Simulation summary

## amorphous SiO2 with 4.1×10¹⁴ OH/cm², (cyclopentadienyl)tris(dimethylamido)hafnium adsorbed, 1.45 nm² cell
ωB97M-V//r²SCAN+rVV10 results
remark: not checked against measurements; one patch of a glass that a learned potential made; the slab has a lower form
molecular adsorption energy, E(surface + molecule) − E(surface) − E(molecule): -1.32 eV